Computed values

| crystal | symmetry | functional | remark | mixing energy relative to WMoO4 and WMoS4 in the Cmmm structure [meV atom⁻¹] |
|---|---|---|---|---|
| MoWS3O | Amm2 | PBE | doubtful: it includes the strain energy of another functional's geometry | 100.3 |